orthorhombic ordered In0.2Al0.8Sb0.2As0.8 (space group Imm2, #44) by TM → V/N 24.8 Å³/atom